Calculated properties

At the WC level, AlSc₃Ru₂ (P4/mmm, #123) shows a formation energy from the elements of -0.61 eV per atom.
According to vdW-DF2, MgYScPt2 (F222) has a N(E) within ~0.4 eV of EF of 0.739 states/eV per atom.
According to r²SCAN, LuAlNb₂O₈ (Cm, #8) has a volume per atom of 13.3 Å³/atom.
According to r²SCAN, Zr₃IrAu₂Zn₃ (P6̄2m, #189) (constrained to the Zr₃IrNi₂Zn₃ lattice) has a N(E) within ~0.2 eV of EF of 0.603 states/eV per atom.